Formula  System  Method  Remark  Result
Al on the Co site at the Σ11 (113)[1-10] symmetric tilt grain boundary in fluorite CoSi2  solute concentration at the boundary of 1 atom/0.94 nm²  DFT (r2SCAN)  not checked against measurements; the host has moments that may be an artifact; the fracture surfaces are metastable  Rice-Wang change in the work of separation per solute atom (negative if embrittling) (solute at its most stable site on either fracture surface) -1.48 eV; change in the work of separation per area (solute at its most stable site on either fracture surface) -0.25 J/m²; free-surface segregation energy from a substitutional site in bulk CoSi2 (negative if bound) (solute at its most stable site on either fracture surface) -2.36 eV
dipolar dissociation (DD) channel e + Zr(SiH3)Cl3 → Cl⁻ + [Zr(SiH3)Cl2]⁺ + e (gas phase, rearranged cation)  -  ωB97M-V//ωB97X-D3(BJ)  not checked against measurements  thermochemical threshold energy at 0 K 8.58 eV
gas-phase reaction Ge(OEt)2 → Ge(OH)(OEt) + C2H4  -  ωB97M(2)//PBE0-D3(BJ)  not checked against measurements  activation enthalpy at 298 K (one step) 264.4 kJ/mol
gas-phase reaction AsH2Cl → AsH2 + Cl  -  a collision-limit estimate on ωB97M-V//PBE0-D3(BJ)  not checked against measurements  log10 of an upper bound on the high-pressure rate constant in s⁻¹ (200 °C) -17.6; log10 of an upper bound on the high-pressure rate constant in s⁻¹ (300 °C) -11.7; log10 of an upper bound on the high-pressure rate constant in s⁻¹ (400 °C) -7.6
isolated Si⁰–Cd⁰ atom pair  lowest-energy electronic solution found  scalar-relativistic r²SCAN  -  energy of the next electron configuration found above the lowest (0.8 Å apart) 0.71 eV; energy of the next electron configuration found above the lowest (0.9 Å apart) 0.64 eV; energy of the next electron configuration found above the lowest (1 Å apart) 0.05 eV; energy of the next electron configuration found above the lowest (1.1 Å apart) 0.47 eV; energy of the next electron configuration found above the lowest (1.2 Å apart) 0.77 eV; energy of the next electron configuration found above the lowest (1.3 Å apart) 1 eV
α-cristobalite SiO2(101) with 4.9 single silanols per nm²  etch step (*O)Si(OH)3 + HF(g) → *OH + SiF(OH)3(g) (HF breaking the last Si-O back bond; once the site has reacted with 2 H2O), 1.63 nm² cell  r²SCAN+rVV10  -  length of the new O-H bond in the product 0.97 Å
rock-salt ZnO co-doped with 25 at.% Li and 25 at.% Sc (cation basis)  fully relaxed Zn24Li12Sc12O48 supercell, one special quasi-random structure  HSE06 on r²SCAN+rVV10 geometries  the same calculation in r2SCAN+rVV10 missed its lab check  energy relative to the wurtzite phase -58.9 meV per formula unit
AlN  substitutional W on the Al site, q = +3, without phonon-carrier scattering, orientational average  r²SCAN + T-matrix and Boltzmann transport  this method missed its lab check on dopants that give free carriers; the defect's scattering is probably a little low; rough, as it's largely extrapolated to long waves  lattice thermal conductivity at 300 K (1e21 defects/cm³) 23.0 W/(m K)